compound	symmetry	system	method	remark	result
Al(CH3)3 adsorbed on Ru(0001) precovered with 13.8 Al per nm²	-	1.02 nm² cell	RPBE//rev-vdW-DF2	the same calculation in rev-vdW-DF2 missed its lab check on clean surfaces; an adsorbed state may be short-lived	surface binding energy of the adsorbate, E_b (negative if bound) 0.18 eV
alpha-quartz SiO2	P3221	interstitial Li, net spin 1 μB at charge 0 and 0 μB at charge -1	HISS	one charge is never the lowest (negative U); one vibration describes it poorly; such barriers missed their lab check, and real ones can be far lower	classical barrier to electron trapping by the defect in charge state 0, from configuration-coordinate curves 0.40 eV; Marcus barrier for electron capture in charge state 0 0.02 eV; non-radiative hole-capture barrier by Marcus theory, starting from charge state -1 1.87 eV
bare Pnma-NiSi(010) (shortest cell edge along b)	-	F atom (bonded to Mo; 3.0 Å above the adsorbate-free surface's top heavy atom) of intact adsorbed MoF6, adsorbed at an areal density of 0.89/nm²	r2SCAN on r2SCAN+rVV10 geometries	the thin slab distorts; the surface is metastable, as it has a lower form; partly dissociated, with a bond stretched by over 18%; at best metastable, as a reacted form is lower	net Bader charge of the fluorine atom in the ground state -0.62 e; atoms-in-molecules (AIM) charge on F with the core vacancy present and its charge counted 0.02 e; core-hole-induced increase in the adsorbate's Bader electron count (overestimates CT) 0.74
elemental silicon-I	-	As–In defect pair (As_Si–In_Si), charge 0, atom: In with 3 Si at 2.51 Å and 1 As at 2.62 Å, part of the defect	HSE06 ΔSCF on r2SCAN geometries	such values missed their lab check, which had only other elements; one k-point can split like atoms by about 0.3 eV	In 3d core-level shift with respect to In_Si in the -1 charge state 0.67 eV
He + Re system (two neutral atoms in free space)	-	lowest-energy electronic solution found, vs. two non-interacting atoms	scalar-relativistic CCSD(T)	not checked against measurements; lacks spin-orbit coupling, which matters here	pair interaction energy at an interatomic distance of 1.2 Å 8.761 eV; pair interaction energy at an interatomic distance of 1.3 Å 6.029 eV; pair interaction energy at an interatomic distance of 1.4 Å 4.443 eV; pair interaction energy at an interatomic distance of 1.5 Å 3.449 eV; pair interaction energy at an interatomic distance of 1.6 Å 2.563 eV; pair interaction energy at an interatomic distance of 1.8 Å 1.540 eV
amorphous In-Ga-Zn oxide (In:Ga:Zn = 5:1:6)	-	O atom (bonded to 1 In and 3 Zn; 3.95 Å from the defect) at interstitial H (charge -1; as a hydroxyl; nearest metals Zn at 2.4 Å, Zn at 2.5 Å, Zn at 2.5 Å, Ga at 2.7 Å and In at 2.8 Å)	HSE06 on r2SCAN geometries	such values missed their lab check; a learned potential made the glass; it may ionize in a larger cell; metals trap two of the electrons, and in HSE06 such forms are almost never as stable as charge +1; includes a lasting rearrangement of the glass; the sign means little, as η is near 1	¹⁷O quadrupole coupling constant (C_Q) -3.21 MHz
rhombohedral IGZO (ZnInGaO₄)	#160	P-for-O substitution, modeled as an ordered structure, phosphorus relaxed away from the oxygen site surrounded by 3 Ga and 1 Zn atoms, defect charge +1	HSE06 (partly with r2SCAN force constants) + T-matrix	not checked against measurements; the defect's scattering is probably a little low; a weak resonance can come from the cell's size; the real, disordered material conducts heat much less well	resonant frequency of phonon–defect scattering 2.1 THz
4H-carborundum	#186	Be-for-C substitution, cubic-like C lattice site (k), N↑ − N↓ = 2 at charge +2 and 3 at charge +1 (moments in μB), local-minimum but not lowest-energy structure at charge +2	HSE	it has rearranged away from the named sites; one charge is never the lowest (negative U)	ΔQ in the one-dimensional configuration coordinate diagram (+2/+1) 6.08 amu^½ Å; maximum atomic displacement between charge states +2 and +1 1.82 angstrom
amorphous Si₃N₄ film surface with NH₂ and NH site densities of 4.3 and 4.3 nm⁻², respectively	-	HfI4 adsorbed on a full inhibitor layer of butanal (bound by butanal → C4H8O*; 0.9 per nm²), 10 Pa gas pressure, 1.16 nm² cell	transition-state theory on HSE06-D3(BJ)//r2SCAN+rVV10	not checked against measurements; one patch of a glass that a learned potential made; the slab has a lower form; with estimated vibrations	log10(equilibrium coverage) of the molecularly adsorbed species at 250 °C, as a fraction of sites and with reactions neglected 0.0
Mo3Al	Pm-3n	randomly placed Mo atoms on Al sites, 6.2 per 100 lattice sites, or 25% of the Al sites, atoms at rest, averaged over directions	PBEsol + Kubo-Greenwood	not checked against measurements	residual electrical resistivity 90.9 μΩ·cm; residual resistivity per unit defect concentration 15 μΩ cm per % of sites
P-for-Al substitution at the Σ11 (113) symmetric [11̄0] tilt GB in Al₃Sc (L1_2)	-	on the Al site under the strongest compression, 1 solute/1.11 nm²	r²SCAN	not checked against measurements	solute segregation energy, referenced to a substitutional site in bulk Al₃Sc (negative values favour segregation) -0.41 eV
the aqueous cleavage of the Si-N bond of Si(NHSiH3)(NH2)2-NHSiH3 (a cluster model of silicon nitride) by F⁻	-	3 further explicit waters, etchant at 1 mol/L, associative path	ωB97M-V/SMD//B3LYP-D4	this method missed its lab check; ωB97M-V's Si-N barriers are far below those from measured etch rates	in vacuo electronic energy contribution to the free energy of activation at 25 °C -16.4 kJ/mol; ΔΔG‡_solv (continuum model, 25 °C) 25.7 kJ/mol; zero-point correction to the Gibbs free energy barrier at 25 °C 9.6 kJ/mol; thermal enthalpy part of the Gibbs energy barrier at 25 °C -4.3 kJ/mol; ΔG‡ − ΔH‡ at 25 °C (entropic term, −TΔS‡) 65.4 kJ/mol
fcc copper	-	substitutional Zn atom	GGA-PBEsol	this method missed its lab check	relaxation volume ΔV_rel 1.8 Å^3; slope of the defect formation energy versus biaxial strain in the (111) plane (tensile positive) -25 meV/%; strain derivative of the defect formation energy under uniaxial tension along [100] -3 meV/%
a 3-atom Cu cluster on Mo(110), with half a layer of O in threefold hollows (2×1)	-	unreacted with the surface	RPBE	the same calculation in r2SCAN+rVV10 missed its lab check	energy of the heaped or upright form less the flat-lying form 0.92 eV
4-layer stack of H-MoTe2 in AbA BcB CbC BaB stacking	-	stacking notation starts at the bottom, capitals mark anions	DFT-LDA	not checked against measurements; the LDA lacks long-range dispersion	binding energy per interface between layers 14.27 meV Å⁻²
Re + Pb system (two neutral atoms in free space)	-	collision: head-on, energy: CM frame, electronic state: lowest found	scalar-relativistic PBE0	not checked against measurements	minimum approach distance at an energy of 300 eV 1.038 angstrom; minimum approach distance at an energy of 1000 eV 0.789 angstrom; minimum approach distance at an energy of 3000 eV 0.594 angstrom
wurtzite-type GaN with yttrium substituted on 33.3% of the cation sites	-	(0001) film, -1% biaxial strain, one Ga₃₂Y₁₆N₄₈ SQS	r2SCAN+rVV10	-	mass density 5.703 g/cc; effective polar phonon frequency (⊥ c) 489 cm^-1; effective polar phonon frequency (∥ c) 416 cm^-1
anatase polymorph of TiO₂ doped substitutionally with 1 Y (for Ti) and interstitially with 1 Li per 8 formula units	-	minimum-energy arrangement among those tried, cell and ions relaxed to zero stress, Cm, a ≤ b along the undistorted anatase axes, single-domain state, fixed cell, 0 K	DFT-LDA	the same calculation in r2SCAN+rVV10 missed its lab check; a very soft mode makes the permittivity uncertain along one axis; functionals give different space groups; the cell is polar, so this may be a frozen ferroelectric's response	average total (electronic + ionic) dielectric constant 83.7; static dielectric constant along a 42.6; total (electronic + ionic) dielectric constant along b 188; static relative permittivity along the c axis 20.8
amorphous phase of In-Ga-Zn-O with 3:1:1 cation stoichiometry	-	In atom (bonded to 6 O at 2.11 to 2.32 Å), quenched, defect-free, sample ID 3	r2SCAN with semicore states	such values missed their lab check, which had only other elements; a learned potential made the glass	¹¹⁵In quadrupolar coupling constant C_Q -98 MHz
B + Kr system (two neutral atoms in free space)	-	collision: head-on, energy: CM frame, electronic state: lowest found	scalar-relativistic Hartree-Fock	not checked against measurements	minimum approach distance at an energy of 1000 eV 0.3653 angstrom; minimum approach distance at an energy of 3000 eV 0.2178 angstrom
otherwise adsorbate-free GaN(101̄0) surface	-	reaction NH3(g) + CH3* → NH2* + CH4(g) (exchange with a surface group; the molecule's H atom bonds to the surface group's C atom, and the rest of the molecule stays on the surface) at a surface Al atom next to N, adjacent N-H group, surface supercell of 1.32 nm²	HSE06-D3(BJ)//r2SCAN+rVV10	not checked against measurements	adsorption energy before reaction, E(adsorbed) − E(separated) -1.71 eV; E(separated products) − E(separated reactants) -0.78 eV; reaction energy from separated reactants to adsorbed products, before desorption -1.07 eV; energy of desorption of the gaseous product 0.29 eV
wurtzite GaN with In on 33.3% of the cation sites	-	(0001) film at +1% biaxial strain, one quasi-random Ga32In16N48 cell	r2SCAN+rVV10	not checked against measurements	unit-cell parameter a 3.328 angstrom; c-axis lattice parameter 5.316 angstrom
monoclinic hafnium(IV) oxide	-	C–H defect pair (C_O–Hᵢ), charge +3, on the O site with 3 Hf at 2.04 to 2.14 Å, atom: Hf with 6 O at 2.04 to 2.17 Å and 1 C at 2.35 Å, 2.2 Å from the defect	r2SCAN ΔSCF	such values missed their lab check, which had only other elements; the frozen core may make Hf's shifts 10 to 20% too large	Hf 4f BE shift vs. pristine crystal 0.69 eV; initial-state component of the hafnium 4f XPS chemical shift, referenced to the defect-free host 0.80 eV; screening contribution to the Hf 4f binding-energy shift with respect to the pristine crystal -0.11 eV
N + Ar system (two neutral atoms in free space)	-	collision: head-on, energy: CM frame, electronic state: lowest found	scalar-relativistic r2SCAN	not checked against measurements	minimum approach distance at an energy of 1 eV 2.125 angstrom; minimum approach distance at an energy of 3 eV 1.755 angstrom; minimum approach distance at an energy of 10 eV 1.204 angstrom; minimum approach distance at an energy of 30 eV 0.971 angstrom; minimum approach distance at an energy of 100 eV 0.748 angstrom; minimum approach distance at an energy of 300 eV 0.535 angstrom
As dangling bond (backed by one Al, one Ga and one In) with added F near the interface of Al2O3 on As-terminated In0.5Ga0.5As(001)	-	1.1 Å inside the In₀.₅Ga₀.₅As from interface 1, where its top As-terminated (001) surface meets Al₂O₃	HSE	one site in one model; the site was built around H, so may be tight; a lower structure may be missing; the passivant doesn't stay bonded at the defect; the defect moves or rebonds away from this site; not checked against measurements	final-minus-initial energy of the passivation reaction, exchanging atoms with molecular F₂, at E_F = E_v + E_g/2 of In₀.₅Ga₀.₅As -4.29 eV; passivation reaction energy (negative if exothermic) from HF, releasing 1/2 H2 (Fermi level at mid-gap of In0.5Ga0.5As) -1.38 eV
appearance of F⁺ from gaseous BHF under electron impact (co-products: BH + 2 e⁻)	-	-	ωB97M-V//ωB97X-D3(BJ)	not checked against measurements	0 K thermochemical limit for the reaction 23.71 eV
trigonal lithium metaniobate	-	S-for-O substitution	DD-RSH-CAM	a less sure level	ε(+2/0) − E_v 3.51 eV; E_c − ε(+2/0) 2.78 eV
pristine W(110)	-	reaction iPrOH → OiPr* + H* (by O-H scission; iPrOH = isopropanol), 10 Pa gas pressure, 1.13 nm² cell	transition-state theory on r2SCAN+rVV10	this method missed its lab check on sticking probabilities	log10 of the net rate per site in s⁻¹ at 150 °C, ignoring competing reactions 4.5; log10 of the net rate per site in s⁻¹ at 250 °C, ignoring competing reactions 4.5; log10 of the net rate per site in s⁻¹ at 350 °C, ignoring competing reactions 4.4; log10 of the net rate per site in s⁻¹ at 450 °C, ignoring competing reactions 4.4
polar orthorhombic (Pca21) ZrO2 with Al on 6.25% of the cation sites, Si on 3.12% of the cation sites and compensating vacancies on 1.56% of the O sites	-	stress-free, one quasi-random Zr29Al2SiO63 cell, single domain, axis 1 the long one and 3 along the polarization as counted from fluorite	r2SCAN+rVV10	not checked against measurements; the polar phase is strongly distorted	elastic stiffness C11 300 GPa; elastic stiffness C22 386 GPa; elastic stiffness C33 398 GPa; elastic stiffness C23 140 GPa; elastic stiffness C13 100 GPa; elastic stiffness C12 124 GPa
reaction Zr(N(CH3)2)* → Zr(CH3NCH2)* + H* on Si-terminated ZrSi2(021) (axes c < a < b)	-	-	optB88-vdW//rev-vdW-DF2	this method puts whole depositions too far uphill	reaction energy E_rxn, non-interacting separate adsorbates 0.27 eV
gas-phase reaction ZnMe(acac) → Zn(acac) + Me	-	acac: acetylacetonato	PBE0-D3(BJ)	-	Zn-L bond length in the reactant (L = leaving ligand, bound through C) 1.929 angstrom; sum of Wiberg-Mayer bond orders to the leaving ligand 0.66; relaxed bond force constant k_relaxed for the bond that dissociates 228 N/m; Bader charge of the leaving ligand in the reactant -0.38 e; electronic bond dissociation energy without fragment relaxation 350 kJ/mol
tetragonal HfO₂:Gd,Nb (P42/nmc, 6.25% Gd and 6.25% Nb relative to all cations)	-	σ = 0, single SQS configuration, Hf₂₈Gd₂Nb₂O₆₄	r²SCAN	not checked against measurements; the tetragonal cell is distorted, and is tetragonal only on average	mean electronic dielectric constant 4.78